Simulation summary

When monoclinic zirconium nitride iodide (P2_1/c, #14) is calculated with r²SCAN+rVV10, the net spin moment is 0.00 μB per atom.